First-principles data

r2SCAN meta-GGA run on ordered Ba0.5Sr0.5Pt4B [P6/mmm, no. 191], C-on-B substitution, 1 in 6 finished: a-axis lattice constant = 5.608 Å, c lattice constant = 7.478 Å, avg. dopant–NN distance (6 neighbors) = 2.170 Å, volume change per atom = -0.163 %
revPBE0 run on scheelite-type strontium molybdate [I4_1/a, no. 88], Sc-on-Mo substitution, 1 in 4 finished: calculated largest energy gap near the Fermi level = 2.363 eV, calculated E_LUMO − E_HOMO = 1.686 eV, total spin magnetic moment of the cell = 3 μB, maximum spin magnetic moment on a single atom = 0.605 μB
r2SCAN meta-GGA run on Cu2CdGeS3Se [Cm, no. 8], Bi-on-Cd substitution, 1 in 4 finished: energy of substitution = 2.30 eV
SevenNet-0 (machine-learned potential) run on Ni2AuSn4 [R-3m], (11-20) surface, 6.3 Å film finished: surface energy = 0.57 J m-2
r2SCAN meta-GGA run on Zr2Rh2Au [P4/mbm, no. 127], Ti-on-Zr substitution, 1 in 12 finished: DOS within ~0.4 eV of EF = 0.645 states/eV per atom
PET-OMat-S (machine-learned potential) run on ordered Zr2.5Ti0.5Pd5 [I4mm, no. 107] finished: polycrystalline shear modulus in the Voigt-Reuss-Hill approximation = 30.19 GPa, aggregate Young's modulus Y (VRH) = 84.59 GPa, max. Γ phonon freq. (computed cell) = 216.3 cm-1, Hill-averaged Poisson ratio = 0.401, polycrystalline longitudinal elastic wave velocity vl = 4.435 km/s, aggregate shear-wave velocity VS = 1.802 km/s
HSE06 hybrid DFT run on YTi2Pd9 [P4/mmm, no. 123] finished: DOS within ~0.4 eV of EF = 0.150 states/eV per atom
r2SCAN+D3(BJ) run on Hf3S4SeTe [Cm, no. 8], two-dimensional structure, 1 layer finished: formation energy from the elements = -1.60 eV atom⁻¹
DFT (PBEsol) run on (001)-oriented nickel germanide surface [P4/nmm, no. 129], 19.2 Å film (remark: doubtful) finished: DOS within ~0.2 eV of EF = 0.476 states/eV per atom
BEEF-vdW run on Nd2Ni2Al [Immm, no. 71] (remark: doubtful: it includes the strain energy of another functional's geometry) finished: formation energy from the elements = -0.40 eV atom⁻¹
r2SCAN+rVV10 run on La5Co2Ge [Fmmm, no. 69], neutral Ge vacancy, 32-atom cell finished: DOS within ~0.4 eV of EF = 0.892 states/eV per atom
HSE06 hybrid DFT run on (001)-oriented ZrCuSi surface [Pnma, no. 62], 7.2 Å film finished: DOS within ~0.2 eV of EF = 0.517 states/eV per atom
r2SCAN+SOC run on (10-10)-oriented Ta2NbP3 surface [R32, no. 155], 9.9 Å film finished: calculated VBM–CBM gap = 0.00 eV
r2SCAN meta-GGA run on (110)-oriented FeCoPt4Ni4 surface [P4mm, no. 99], 5.6 Å film finished: electron work function = 5.08 eV
SevenNet-0 (machine-learned potential) run on ordered Ga0.7Al0.3 [P-1, no. 2], Li-on-Ga substitution (site 4 of 4), 1 in 28 (remark: doubtful: the cells may differ in a second way, such as a distortion that only some of them made, so their differences needn't come from the stated change) finished: energy of substitution = -0.66 eV
HSE03 run on ordered Mg4SnSe2.5S0.5Te2 [Pm, no. 6] (remark: doubtful: it includes the strain energy of another functional's geometry) finished: excess enthalpy over a mechanical mixture of R3m Mg4SnS3Te2 and R3m Mg4SnSe3Te2 = 1.024 meV per atom